First-principles data

Formula  System  Functional  Bader charge of the reacting Cu atom at the transition state [e]  Bader charge of the reacting C atom at the transition state [e]  Bader charge of the reacting H atom at the transition state [e]
clean (111) surface of copper  reaction Ru(dmpd)2 → C14H21Ru* + H* (by C-H scission; Ru(dmpd)2 = bis(2,4-dimethylpentadienyl)ruthenium), supercell area of 1.48 nm²  r2SCAN+rVV10  0.16  -0.14  -0.13